Simulation summary

## CaNi2Ga2 (space group I4/mmm, #139), neutral calcium vacancy, 25-atom supercell, elemental reference states
GGA-PBEsol results
defect formation energy: 3.54 eV